First-principles data

HSE06 gives zinc blende magnesium sulphide a theoretical minimum direct band gap of 4.52 eV, a ρ_calc of 2.06 g cm⁻³ and an energy above the convex hull of competing phases of 22 meV per atom. As measured, MgS (Fm-3m) has a density of 2.7 g/cm³.

r2SCAN predicts that La3Ni2Si3 (Cmcm) has a volume of 21.9 Å³/atom.